{"compound": "Ta5Al2C3", "space_group": "R-3m", "system": "biaxially strained by -2% in the (0001) plane", "method": "DFT-r2SCAN", "near-Fermi-level density of states (DOS, window half-width ≈ 0.2 eV) [states/eV per atom]": 0.140, "strain energy Es [meV/atom]": 17.27, "average in-plane stress (σxx + σyy)/2 (tensile > 0) [GPa]": -10.43}
{"compound": "PbGe3", "space_group": "P3m1", "method": "DFT-PBE", "near-Fermi-level density of states (DOS, window half-width ≈ 0.2 eV) [states/eV per atom]": 0.194, "mean carrier speed at the Fermi energy [10⁵ m/s]": 4.149}
{"compound": "SrPbRu2O6", "space_group": "I-42m", "system": "biaxially strained by +1% in the (001) plane", "method": "DFT-PBE", "near-Fermi-level density of states (DOS, window half-width ≈ 0.2 eV) [states/eV per atom]": 0.504, "spin polarization near the Fermi level [%]": -33.26, "largest on-site spin moment [Bohr magnetons]": 0.967, "strain energy Es [meV/atom]": 1.852, "average in-plane stress (σxx + σyy)/2 (tensile > 0) [GPa]": 2.412}
{"compound": "theta-Ni2Si", "space_group": "P6_3/mmc", "system": "at 10 GPa", "method": "revPBE", "remark": "doubtful: the average over energy may be far from the value at the Fermi level itself, and can even change the other way", "near-Fermi-level density of states (DOS, window half-width ≈ 0.2 eV) [states/eV per atom]": 0.572}
{"compound": "NbMnN", "space_group": "I-4m2", "system": "using the VMnN cell parameters", "method": "DFT-r2SCAN", "near-Fermi-level density of states (DOS, window half-width ≈ 0.2 eV) [states/eV per atom]": 0.407, "spin polarization near the Fermi level [%]": 23.19, "largest on-site spin moment [Bohr magnetons]": 2.317}
{"compound": "RhAsF", "space_group": "P3m1", "system": "at 2 GPa", "method": "r2SCAN+rVV10", "near-Fermi-level density of states (DOS, window half-width ≈ 0.2 eV) [states/eV per atom]": 0.766, "mean carrier speed at the Fermi energy [10⁵ m/s]": 2.556}
{"compound": "TaNbN2", "space_group": "C2/m", "system": "-3% biaxial strain in the (001) plane", "method": "rSCAN", "near-Fermi-level density of states (DOS, window half-width ≈ 0.2 eV) [states/eV per atom]": 0.153}
{"compound": "Ti3CN2", "space_group": "Immm", "system": "(010)-plane biaxial strain: +2.4%, cell clamped out of plane", "method": "DFT-PBEsol", "near-Fermi-level density of states (DOS, window half-width ≈ 0.2 eV) [states/eV per atom]": 0.374, "strain energy Es [meV/atom]": 22.73, "average in-plane stress (σxx + σyy)/2 (tensile > 0) [GPa]": 15.15}
{"compound": "NbWS2Te2", "space_group": "P-6m2", "system": "biaxially strained by -3.6% in the (0001) plane", "method": "DFT-r2SCAN", "near-Fermi-level density of states (DOS, window half-width ≈ 0.2 eV) [states/eV per atom]": 0.553}
{"compound": "AlB2-type HfB2", "system": "biaxially strained by +0.8% in the (0001) plane", "method": "LDA (VWN)+SOC", "near-Fermi-level density of states (DOS, window half-width ≈ 0.2 eV) [states/eV per atom]": 0.103}
{"compound": "Sr2TiVO6", "space_group": "P4/mmm", "system": "-0.8% biaxial strain in the (100) plane", "method": "DFT-PBE", "near-Fermi-level density of states (DOS, window half-width ≈ 0.2 eV) [states/eV per atom]": 0.246, "spin polarization near the Fermi level [%]": 69.86, "largest on-site spin moment [Bohr magnetons]": 0.809, "strain energy Es [meV/atom]": 1.907, "average in-plane stress (σxx + σyy)/2 (tensile > 0) [GPa]": -2.969}
{"compound": "NbPtSe4", "space_group": "P2/m", "method": "vdW-DF-cx", "near-Fermi-level density of states (DOS, window half-width ≈ 0.2 eV) [states/eV per atom]": 0.601}